Computed values

| Compound | Symmetry | Case | Method | Remark | Result |
|---|---|---|---|---|---|
| tetragonal LaCo2GeP | I4mm | - | HSE06 | - | density of states within about 0.2 eV of the Fermi energy 0.430 states/eV per atom; DOS spin polarization near EF -34.85 %; largest atomic spin magnetic moment 1.549 μ_B |
| V2Al3 | C2/m | - | LDA | - | density of states within about 0.2 eV of the Fermi energy 0.410 states/eV per atom |
| In8SnPb | C2/m | -1.6% biaxial strain in the (010) plane | r2SCAN+SOC | - | density of states within about 0.2 eV of the Fermi energy 0.420 states/eV per atom |
| cubic Ti3Cu | Fm-3m | - | PBEsol | - | density of states within about 0.2 eV of the Fermi energy 1.572 states/eV per atom; avg. Fermi velocity vF 1.964 10⁵ m/s; DOS spin polarization near EF -8.31 %; Voigt–Reuss–Hill shear modulus 25.36 GPa; Young's modulus (Voigt–Reuss–Hill average) 70.86 GPa; C11 123.0 GPa |
| orthorhombic ZrPtPdZn | Imm2 | - | optB88-vdW | - | density of states within about 0.2 eV of the Fermi energy 0.598 states/eV per atom; avg. Fermi velocity vF 4.850 10⁵ m/s |
| tetragonal Ti5Ru | P4/mmm | - | OFR2 | - | density of states within about 0.2 eV of the Fermi energy 1.317 states/eV per atom |
| NiCu3Ag2 | P-3m1 | -1% uniaxial strain along [0001] | PBEsol | - | density of states within about 0.2 eV of the Fermi energy 0.470 states/eV per atom; strain energy 0.638 meV/atom; σ_uniaxial (tensile > 0) -1.906 GPa |
| orthorhombic Tl3H2Cl | Immm | P = 1.5 GPa | HSE06 | - | density of states within about 0.2 eV of the Fermi energy 0.190 states/eV per atom |
| inverse Heusler Mn2CoSi | F-43m | - | LDA | - | density of states within about 0.2 eV of the Fermi energy 0.814 states/eV per atom; avg. Fermi velocity vF 1.354 10⁵ m/s; DOS spin polarization near EF 93.24 %; largest atomic spin magnetic moment 2.434 μ_B |
| orthorhombic RuPt | Pmma | - | r2SCAN | - | density of states within about 0.2 eV of the Fermi energy 1.511 states/eV per atom; avg. Fermi velocity vF 3.148 10⁵ m/s; direction-averaged Drude plasma frequency 6.190 eV; (ρλ)_avg over directions 5.483 10⁻¹⁶ Ω m² |
| tetragonal uranium nitride bromide (UNBr) | P4/nmm | - | r2SCAN | doubtful | density of states within about 0.2 eV of the Fermi energy 0.565 states/eV per atom; DOS spin polarization near EF 100 % |
| orthorhombic PbSi4C2Ge3 | Imm2 | - | HSE06 | - | density of states within about 0.2 eV of the Fermi energy 0.109 states/eV per atom |
| HfZrMo2 | Fm-3m | on the lattice of HfTaMo2 | PBEsol | doubtful: the average over energy may be far from the value at the Fermi level itself, and can even change the other way | density of states within about 0.2 eV of the Fermi energy 1.515 states/eV per atom |
| tetragonal Au3Cu | I4/mmm | +2.4% equibiaxial strain in (100) | r2SCAN | - | density of states within about 0.2 eV of the Fermi energy 0.257 states/eV per atom; avg. Fermi velocity vF 11.91 10⁵ m/s; strain energy 1.339 meV/atom; average of the two in-plane principal stresses (tension taken as positive) 0.591 GPa |
| V2Ru3 | I4/mmm | - | AM05 | - | density of states within about 0.2 eV of the Fermi energy 0.815 states/eV per atom |
| tetragonal Al4ZnGa | P4/mmm | same cell size and shape as Mg4ZnGa | HSE06 | - | density of states within about 0.2 eV of the Fermi energy 0.419 states/eV per atom |